Task: estimate the r2SCAN+rVV10 result for the reaction O-H* + SiMe3(NHSiMe3) + MeNH2 → O-SiMe3* + SiMe3(NH2) + MeNH2 (first ligand exchange) on α-cristobalite SiO2(101) with 4.9 single silanols per nm² (1.63 nm² cell).
Answer: highest occupied level of the slab relative to the vacuum level before the reaction -8.31 eV, lowest unoccupied eigenvalue of the slab prior to the step (E<sub>vac</sub> = 0) -1.60 eV, top of the slab's occupied states referenced to vacuum after the step once any gaseous product has left -7.36 eV and E<sub>LUMO</sub> of the reacted slab vs. vacuum (any gas-phase product removed) -1.16 eV